According to r²SCAN+rVV10, the 57Fe nuclear gamma resonance (NGR) spectrum of C16H12BF4FeNO2 (P-1) has a Fe Mössbauer isomer shift with respect to α-iron of -0.02 mm/s, a quadrupolar splitting for Fe of 1.41 mm/s, a main component Vzz of the EFG tensor at Fe of 8.00 ×10²¹ V/m² and a Fe-site field-gradient asymmetry parameter of 0.61.